[rev-vdW-DF2] RhCl(PF₃)₂* → Rh(PF₃)₂* + Cl* on Rh(211) with 5.6 × 10¹⁴ Cl atoms/cm² present beforehand, supercell area of 1.78 nm² (remark: this method missed its lab check on clean surfaces' barriers; the saddle has no imaginary mode on a rigid slab): transition-state level on the energy profile, with the gas-phase reactant as zero = -2.63 eV
[optB88-vdW//rev-vdW-DF2] the reaction RuH2(PF3)4* → RuH(PF3)4* + H* on Ru(0001) precovered with 7.5 O per nm², 1.59 nm² cell (remark: the same calculation in rev-vdW-DF2 missed its lab check on clean surfaces' barriers): transition-state level on the energy profile, with the gas-phase reactant as zero = -0.61 eV
[RPBE//rev-vdW-DF2] reaction Ir(EtCp)(chd)* → Ir(cyclo[CH2CHCHCHCHCH])(EtCp)* + H* on Ir(111) precovered with 1.2 (EtCp) per nm², 1.61 nm² cell, chd: 1,3-cyclohexadiene (remark: any barrier to entering the layer is left out): transition-state level on the energy profile, with the gas-phase reactant as zero = 1.25 eV
[RPBE//rev-vdW-DF2] CH₃OH* decomposition to CH₂OH* and H* on the (110) face of molybdenum carrying 2.3 acetylacetonate groups per square nanometer, 1.75 nm² cell, acac: acetylacetonate (remark: the layer has a lower arrangement that the search missed; the barrier may be too high, as the path starts above the reactants' lowest state; any barrier to entering the layer is left out): transition-state level on the energy profile, with the gas-phase reactant as zero = 1.29 eV